Simulation summary

optB88-vdW//rev-vdW-DF2 predicts that the reaction SiHCl3* → SiHCl2* + Cl* on Rh(100) (remark: the same calculation in rev-vdW-DF2 missed its lab check; it probably has a faster way to split; further bonds break past the saddle) has a barrier height from the adsorbed reactant to the transition state of 0.13 eV and an apparent activation energy relative to the gas-phase reactant of -0.57 eV. r2SCAN+rVV10 gives Co at the coincidence interface of Rh(111) with two sheets of graphene (one solute atom per 0.81 nm², matched at 13:16 surface cells, rotated by 13.9°, graphene strained by -1.6% and -1.6%) (remark: the same calculation in r2SCAN missed its lab check; an idealized interface, with no sites tried inside the graphene; the host has moments that may be an artifact) an effect of solute on work of separation, per solute atom, Rice-Wang (positive = cohesion-enhancing, negative = embrittling), Rh-side fracture surface carrying the solute of 0.01 eV and a ΔW_sep (solute on the Rh fracture surface) of 0.00 J/m^2. PBEsol on HSE06 geometries gives Ca_Al-Mg_Al in AlN (charge 0, spin 1, about Cs symmetry, nucleus: N with 2 Al at 1.87 Å, 1 Mg at 2.06 Å and 1 Ca at 2.25 Å, 3.77 Å from the atom with the most spin) (remark: the ground state is unsure) an a_iso(¹⁴N) of 6.81 MHz, a ¹⁴N anisotropic hyperfine constant b (A∥ = a + 2b) of 12.9 MHz, a ¹⁴N NQCC of 4.00 MHz and a Voronoi spin population of the atom of 0.559 electrons. ωB97M-V with measured sublimation enthalpies and rev-vdW-DF2's formation energy of the solid gives the reaction 3 Ni(CH2CHCH2)2(g) + AlCl3(g) + 9/2 H2(g) → Ni3Al(s) + 6 CH3CHCH2(g) + 3 HCl(g) (remark: this method missed its lab check) a heat of reaction at 298 K (ΔH) of -5.49 eV. ωB97M-V/SMD//B3LYP-D4 gives the first intermediate in the aqueous oxidation of the Si-Si bond of SiF3-SiH2SiH3 (a cluster model of silicon) by H2O2 (3 further explicit waters, etchant at 1 mol/L, multistep oxidation; at this point: adduct) a Wiberg bond index (WBI) for the Si-Si bond to the departing group of 0.91, a partial charge on the central Si from IAO population analysis of 1.64 e, an intrinsic atomic orbital (IAO) charge of the departing silicon of 0.13 e and a Si-O WBO (newly formed bond) of 0.31. PBEsol on rescaled r2SCAN geometries gives an extra He atom in amorphous Ti42Si8N50 (mean over cells, without zero-point energy) (remark: not checked against measurements; a cell of the glass isn't fully settled; a most stable site has a host atom moved to another place, and a lower one may have been missed; a learned potential made the glass) a solution energy at the most stable site per atom, from He gas of 0.37 eV. HSE06 on r2SCAN+rVV10 geometries gives a perovskite CaTiO3/CaZrO3 (111) superlattice (1 and 1 cation planes in turn, stress-free) (remark: not checked against measurements) an energy measured from the phase-separated perovskites 0.5 CaTiO3 + 0.5 CaZrO3 of 60.3 meV per formula unit. r2SCAN meta-GGA predicts that a Mo_Si center in 4H-SiC (4H polytype, quasi-cubic (k) Si site, charge +1, 1 unpaired electron) (remark: rough, as its electronic state depends on the k-points) has a distance of the molybdenum atom from its nominal lattice position of 0.07 angstrom.